DFT results

r²SCAN ΔSCF on r²SCAN+rVV10 geometries run on bare Ge(100) in the p(2×2) buckled-dimer reconstruction, surface Ge atom (bonded to 3 Ge, and to O of the adsorbate; 0.6 Å below the adsorbate-free surface's top heavy atom) beside intact adsorbed Si(OEt)4, adsorbate coverage of 0.78 per nm² (remark: its lab check passed, but had no case like this; a 3p hole stands in for the 3d one) finished: core-level Ge 3d5/2 binding energy (from the vacuum level of the adsorbate-free surface, calibrated to one measured line) = 34.32 eV, core-level Ge 3d5/2 binding-energy shift (relative to the substrate's own line) = 0.52 eV, initial-state part of the Ge 3d5/2 shift (relative to the substrate's own line) = 0.40 eV, final-state (screening) part of the Ge 3d5/2 shift (relative to the substrate's own line) = 0.12 eV